Computed values

Crystal  Space group  Case  Method  Result
Fe2SSe  P21/m  -2% uniaxial strain along [100]  DFT (PBE)  unit cell dimension a 5.921 Å; b 3.297 Å; cell parameter along the c axis 6.648 Å; crystallographic density Dx 6.051 g cm⁻³; average nearest-neighbor distance 2.333 Å; shortest center-to-vertex distance in the Fe coordination polyhedron 2.263 Å
CdZn2O3  #44  biaxial ε∥ = -0.75%, (100) plane  DFT (PBE)  unit cell dimension a 3.392 Å; b 10.12 Å; cell parameter along the c axis 4.779 Å; crystallographic density Dx 5.896 g cm⁻³; average nearest-neighbor distance 2.030 Å; shortest center-to-vertex distance in the Zn coordination polyhedron 1.988 Å
RbKS3  #36  under uniaxial strain of -3% in the [001] direction  DFT (PBEsol)  unit cell dimension a 7.396 Å; b 10.11 Å; cell parameter along the c axis 7.252 Å; crystallographic density Dx 2.705 g cm⁻³; average nearest-neighbor distance 2.529 Å; shortest center-to-vertex distance in the K coordination polyhedron 3.126 Å
Li3Cu4NbO8  C2/m  +2.4% uniaxial strain along [001]  DFT (PBEsol)  unit cell dimension a 10.81 Å; b 5.636 Å; cell parameter along the c axis 5.969 Å; crystallographic density Dx 5.341 g cm⁻³; average nearest-neighbor distance 1.986 Å; shortest center-to-vertex distance in the O coordination polyhedron 1.939 Å
WGeSi  I4mm  -  DFT (PBE)  unit cell dimension a 3.286 Å; cell parameter along the c axis 8.081 Å; crystallographic density Dx 10.83 g cm⁻³; average nearest-neighbor distance 2.648 Å
Pb2SnS2Te  #71  -  DFT (PBEsol)  unit cell dimension a 4.246 Å; b 6.049 Å; cell parameter along the c axis 12.74 Å; crystallographic density Dx 7.357 g cm⁻³; average nearest-neighbor distance 2.939 Å; shortest center-to-vertex distance in the Sn coordination polyhedron 2.910 Å
MgZn4S4Se  R3m  +2.4% biaxial strain in the (0001) plane  DFT (PBEsol)  unit cell dimension a 3.958 Å; cell parameter along the c axis 46.77 Å; crystallographic density Dx 3.871 g cm⁻³; average nearest-neighbor distance 2.359 Å; shortest center-to-vertex distance in the S coordination polyhedron 2.320 Å; maximum first-shell bond length around sulfur 2.455 Å
Cd6SeTe5  #156  -  DFT (PBEsol)  unit cell dimension a 4.530 Å; cell parameter along the c axis 22.17 Å; crystallographic density Dx 5.863 g cm⁻³; average nearest-neighbor distance 2.757 Å